Computed values

With r²SCAN on r²SCAN+rVV10 geometries, we obtain for the reaction Ti-O + NH3 → Ti-NH2 + H-O of one molecule with one Ti-O bond in amorphous TiSi2O6 (at one 1.79 Å bond picked as typical, with the attacked Ti bonded to 5 O, and the leaving O to 2 Ti at an angle of 120° to the bond) (remark: barely checked against measurements; a learned potential made the glass; other bonds change too; probably about 0.2 eV too low, to judge by coupled cluster on molecules; the search is unsure in glasses with a metal; the attacked bond doesn't fully break; a higher saddle may lie on the way) a ΔE‡ relative to the molecule's lowest minimum beside the bond of 1.66 eV. With r²SCAN+rVV10, we obtain for the ligand transfer F* + GaCl3 → Cl* + GaFCl2, which hands Cl to a top Mg atom (originally bonded to 5 F) on (110) MgF₂ (lateral cell area of 1.58 nm²) (remark: this method missed its lab check on barriers; no saddle was found; the ligand ends on another atom) an activation energy from the adsorbed state of 2.54 eV. With RPBE//r²SCAN+rVV10, we obtain for the reaction AsH3(g) → AsH2* + H* (dissociative adsorption) at the two atoms of one dimer (bare As and bare As) on clean AlAs(001)-c(4×4)β (the dimer is the middle one of its block, 1.28 nm² cell) (remark: r2SCAN+rVV10 missed its lab check on barriers) an activation energy from the adsorbed state of 1.57 eV, an energy of the transition state with respect to the infinitely separated reactants of 1.73 eV and an effective activation barrier E_eff (maximum height of any state above any preceding state) of 1.73 eV. Calculations on the reaction I* + H* → HI(g) (recombinative desorption) at two neighbouring top atoms (Ge-I and Ge-H) on hydrogen-passivated silicon (111) surface outside the reaction site (1.15 nm² slab cell) with RPBE//r²SCAN+rVV10 (remark: r2SCAN+rVV10 missed its lab check on barriers; no saddle was found) yield a ΔE‡ of 2.22 eV. With rev-vdW-DF2//r²SCAN+rVV10, we obtain for the reaction O-H* + ZrBr4 → O-ZrBr3* + HBr (first ligand exchange) on α-cristobalite SiO₂(101) with a single-silanol density of 4.9 nm⁻² (periodic cell with a 1.63 nm² cross section) (remark: r2SCAN+rVV10 missed its lab check on barriers) an activation energy from the adsorbed state of 0.64 eV, an energy of the transition state with respect to the infinitely separated reactants of -0.29 eV, a reverse barrier from an intermediate of 0.53 eV and an overall barrier height including desorption, max(E_j − E_i) over all states i and later states j of 0.64 eV. With ωB97M-V//r²SCAN+rVV10, we obtain for the ligand transfer F* + AlH(CH3)2 → H* + AlF(CH3)2, which hands H to a top Li atom (originally bonded to 5 F) on (100) LiF (lateral cell area of 1.18 nm²) (remark: r2SCAN+rVV10 missed its lab check on barriers; no saddle was found; the ligand ends on another atom) an activation energy from the adsorbed state of 1.93 eV. Calculations on the etch step (*C)3SiF + F(g) → (*C)2SiF2 + *C• (F• breaking the Si-C back bond, from the Si side) on 4H-SiC(0001) surface terminated by one F on every topmost Si atom (lateral cell area of 0.98 nm²) with r²SCAN+rVV10 (remark: this method missed its lab check on barriers; on the hexagonally stacked one of this polytype's two terraces; semilocal DFT tends to lower or remove radicals' barriers) yield an activation energy from the adsorbed state of 0.39 eV, an E_TS relative to the separated reactants of 0.31 eV and an energy barrier for the back reaction of 1.87 eV. With rev-vdW-DF2//r²SCAN+rVV10, we obtain for the reaction Ni(CO)4 → Ni(CO)3* + CO* (dissociative adsorption) on bare Co(0001) (0.84 nm² cell) (remark: r2SCAN+rVV10 missed its lab check on barriers) an activation energy from the adsorbed state of 0.01 eV, a TS energy vs. separated reactants of -2.88 eV and an activation energy for the back reaction of 0.29 eV. With HSE06-D3(BJ)//r²SCAN+rVV10, we obtain for the etch step (*N)3Si(NH2) + HF(g) + NH3(g) → (*N)2SiF(NH2) + *NH + NH3(g) (HF breaking the Si-N back bond, with NH3 as the proton's relay) on a-Si₃N₄ with 4.3 NH₂/nm² and 4.3 NH/nm² (four-coordinate Si site, Si-N = 1.73/1.73/1.79/1.79 Å in the initial state, 1.79 Å bond dissociates, 1.16 nm² periodic cell) (remark: r2SCAN+rVV10 missed its lab check on barriers; a higher saddle may lie on the way; a lower path may exist; its edge-sharing tetrahedra may be unusually reactive; one patch of a glass that a learned potential made; one site of one small amorphous model; other bonds change too; the saddle covers only a later part of the step; the surface is metastable, as it has a lower form) an activation energy from the adsorbed state of 1.06 eV, an E_TS (relative to separated reactants) of -0.38 eV and a maximum energy increase from any state to any later state along the reaction path, counting desorption of 1.06 eV. Calculations on the reaction MoCl5 → MoCl4* + Cl* (dissociative adsorption) on uncovered Pt(111) surface (1.07 nm² slab cell) with RPBE//r²SCAN+rVV10 (remark: r2SCAN+rVV10 missed its lab check on barriers; its electronic state is in doubt) yield an activation energy from the adsorbed state of 0.07 eV, a TS energy vs. separated reactants of -0.34 eV and an activation energy for the back reaction of 0.07 eV. Calculations on the etch step *Al + *NH2 + HCl(g) + H2O(g) → *Al-Cl + H2O(g) + NH3(g) (HCl turning NH2 into NH3, with H2O as the proton's relay) on AlN(10-10) surface with one NH₂ on every surface Al atom and one H on every surface N atom (periodic slab with a lateral area of 0.93 nm²) with HSE06-D3(BJ)//r²SCAN+rVV10 (remark: not checked against measurements; a higher saddle may lie on the way; the saddle covers only a later part of the step) yield a kinetic barrier from the starting point of the reaction pathway of 1.30 eV, an E_TS (relative to separated reactants) of -1.07 eV and a maximum energy increase from any state to any later state along the reaction path, counting desorption of 1.38 eV. With r²SCAN+rVV10, we obtain for the reaction GaCl3(g) → GaCl2* + Cl* (dissociative adsorption; GaCl2 goes to the As atom and Cl to the In atom) at a threefold atom at the trench's edge and the dimer atom that it bears (bare In and bare As) on clean InAs(001)-β2(2×4) (2.96 nm² cell) (remark: this method missed its lab check on barriers; a lower path may exist) an activation energy from the adsorbed state of 0.63 eV, a TS energy vs. separated reactants of -1.13 eV and an activation energy for the back reaction of 0.03 eV. With RPBE//r²SCAN+rVV10, we obtain for the etch step (*Ge)GeI3 → *GeI + GeI2(g) (GeI2 leaving; once the site has reacted with 2 HI) on (2×1)-reconstructed Ge(100) surface with each dimer atom capped by a single H (periodic slab with a lateral area of 1.28 nm²) (remark: r2SCAN+rVV10 missed its lab check on barriers) an E_act of 0.48 eV and a maximum energy increase from any state to any later state along the reaction path, counting desorption of 0.48 eV. Calculations on the reaction Si-H + HBr → Si-Br + H2 of one molecule with one Si-H bond in hydrogenated amorphous Si network (H₁₂Si₁₀₈) in which 10% of the atoms are H (low-product site with a 1.5 Å Si–H bond, target Si bound to 1 H and 3 Si, leaving H bound to 1 Si) with PBE0-D3(BJ) on r²SCAN+rVV10 geometries (remark: barely checked against measurements; a learned potential made the glass; probably about 0.2 eV too low, to judge by coupled cluster on molecules) yield a ΔE‡ relative to the molecule's lowest minimum beside the bond of 0.74 eV. Calculations on the reaction WF6 → WF5* + F* (dissociative adsorption) on clean amorphous InGaZnO₄ surface (periodic cell with a 1.16 nm² cross section) with RPBE//r²SCAN+rVV10 (remark: r2SCAN+rVV10 missed its lab check on barriers; a lower path may exist; one patch of a glass that a learned potential made; other bonds change too) yield a forward energy barrier from the beginning of the minimum-energy path of 0.03 eV, an energy of the transition state with respect to the infinitely separated reactants of -0.98 eV and a backward energy barrier of 0.12 eV. With HSE06-D3(BJ)//r²SCAN+rVV10, we obtain for the etch step *TiF + *O + HF(g) + HF(g) → *TiF-F + *O-H + HF(g), where F is shared with Ti (HF splitting its H-F bond over TiF and O, with a second HF as the proton's relay) on fluorinated anatase TiO₂ (101) surface, F coverage 5.2 nm⁻² terminal and 5.2 nm⁻² bridging (at a site with one Ti that starts bonded to O at 1.86, O at 1.93, O at 1.93, O at 1.96, O at 2.00 and F at 1.98 Å, 1.16 nm² cell) (remark: not checked against measurements) an activation energy from the adsorbed state of 1.21 eV, an E_TS (relative to separated reactants) of 0.63 eV, a ΔE‡_rev (adsorbed products → TS) of 0.21 eV and a maximum energy increase from any state to any later state along the reaction path, counting desorption of 1.30 eV. With rev-vdW-DF2//r²SCAN+rVV10, we obtain for the ligand transfer F* + Zn(acac)2 → acac* + ZnF(acac), which hands acac to a top La atom (originally bonded to 9 F) on (0001) LaF₃ (lateral cell area of 1.33 nm²) (remark: r2SCAN+rVV10 missed its lab check on barriers; a higher saddle may lie on the way; a lower path may exist) an activation energy from the adsorbed state of 0.97 eV, an E_TS relative to the separated reactants of -0.58 eV, a barrier for the reverse step, starting from the adsorbed products of 0.19 eV and a highest overall barrier between any state and a later state, with the desorption step counted of 2.28 eV. Calculations on the reaction OH* + tBuOH → OtBu* + H2O (surface group's replacement) on hydroxylated (010) surface of β-Ga₂O₃ with terminal and bridging OH densities of 5.8 and 5.8 nm⁻², respectively (1.37 nm² slab cell) with rev-vdW-DF2//r²SCAN+rVV10 (remark: not checked against measurements; the barrier may be largely the molecule's release from another site) yield an activation energy from the adsorbed state of 0.82 eV, a TS energy vs. separated reactants of -0.06 eV, a ΔE‡_rev (adsorbed products) of 0.71 eV and an energetic span δE, max(E_j − E_i) with state j after state i, desorption included of 0.82 eV. With RPBE//r²SCAN+rVV10, we obtain for the reaction CCTBA → CO* + C11H10Co2O5* (dissociative adsorption) on adsorbate-free TiN(100) (1.16 nm² slab cell) (remark: r2SCAN+rVV10 missed its lab check on barriers; its electronic state is in doubt) an activation energy from the adsorbed state of 0.64 eV, a TS energy vs. separated reactants of 1.19 eV, an activation energy for the back reaction of 0.77 eV and a ΔE‡_overall, largest rise from any state to a subsequent one of 1.19 eV. Calculations on the reaction C2H5* → H* + C2H4(g) (β-hydride elimination; the group's β H atom goes to a surface Sb atom that is three or more bonds from its site) at two bonded surface atoms (Ga-C2H5 and bare Sb) on otherwise bare GaSb(110) (1.58 nm² slab cell) with HSE06-D3(BJ)//r²SCAN+rVV10 (remark: not checked against measurements; its electronic state is in doubt) yield a ΔE‡ of 1.75 eV. Calculations on the reaction O-In(NMe2)2* + H2O → O-In(NMe2)(OH)* + HNMe2 (co-reactant's ligand exchange; following O-H* + In(NMe2)3 → O-In(NMe2)2* + HNMe2; the grafted In is bonded to one O and one OH of the surface) on hydroxylated rutile SnO2(110), with 4.7 terminal OH and 4.7 bridging OH per nm² (1.29 nm² cell) with RPBE//r²SCAN+rVV10 (remark: r2SCAN+rVV10 missed its lab check on barriers; sensitive to the slab's thickness; the starting fragment isn't quite the equation's) yield an activation energy from the adsorbed state of 0.30 eV, a TS energy vs. separated reactants of -0.06 eV, a ΔE‡_rev (adsorbed products) of 0.57 eV and an energetic span δE, max(E_j − E_i) with state j after state i, desorption included of 0.30 eV. With RPBE//r²SCAN+rVV10, we obtain for the reaction C(CH3)3* → H* + CH2C(CH3)2(g) (β-hydride elimination; the group's β H atom goes to a surface As atom that is bonded to its site) at two bonded surface atoms (Ga-C(CH3)3 and bare As) on GaAs(111)A-2×2, otherwise clean (1.66 nm² slab cell) (remark: not checked against measurements) a ΔE‡ of 2.17 eV and a ΔE‡_rev (adsorbed products) of 0.46 eV. With r²SCAN+rVV10, we obtain for the reaction Si-C + CH3OH → Si-OCH3 + H-C of one molecule with one Si-C bond in hydrogenated amorphous silicon carbide (a-SiC:H, 42 at.% H, Si₄₀C₄₄H₆₀ cell) (for the bond with the lowest-energy transition state found) (remark: barely checked against measurements; the glass is a bond-switching model; probably about 0.2 eV too low, to judge by coupled cluster on molecules; the attacked bond doesn't fully break) a ΔE‡ relative to the molecule's lowest minimum beside the bond of 1.38 eV. Calculations on the reaction Si2H6(g) → Si2H5* + H* (dissociative adsorption) at two top atoms that face each other across a trough (bare Si and bare Si) on hydrogen-passivated silicon (110) surface outside the reaction site (1.25 nm² slab cell) with HSE06-D3(BJ)//r²SCAN+rVV10 (remark: r2SCAN+rVV10 missed its lab check on barriers; a barrierless path may exist) yield an activation energy from the adsorbed state of 0.10 eV, a TS energy vs. separated reactants of -0.32 eV, an activation energy for the back reaction of 2.35 eV and a ΔE‡_overall, largest rise from any state to a subsequent one of 0.10 eV.